Calculated properties

With MACE-MPA-0 (machine-learned potential), we obtain for Sr2NbO4 [I4/mmm] a ΔHf of -2.90 eV per atom.